{"formula": "ordered Ga₀.₁₂₅Al₀.₈₇₅N", "sg": "Cm", "case": "Sn_Al, ordered-alloy cell, site 4b, N coordination number 4, mean interatomic distance to these N atoms 1.89 Å", "xc": "DD-RSH-CAM", "shortest Sn–N separation, defect charge +1 [Å]": 2.01, "Sn displacement from the ideal lattice site, charge state +1 [Å]": 0.02, "shortest Sn–N separation, defect charge -1 [Å]": 2.13, "Sn displacement from the ideal lattice site, charge state -1 [Å]": 0.09}